Simulation summary

[PBEsol ΔSCF on r²SCAN+rVV10 geometries] bare CoSi2(111) slab whose topmost trilayer is Si–Co–Si, O atom (bonded to N, and to Si of the surface) of intact adsorbed NO, surface coverage 0.91 nm⁻² (remark: not checked against measurements): work-function-corrected O 1s binding energy shift vs. O with 2 bonded H neighbours in H2O vapour (Φ of the adsorbate-free surface added) = -3.35 eV